At the r²SCAN and r²SCAN+rVV10 level, MgCd₃Te₄ (I-42m) shows a static dielectric constant of 9.5.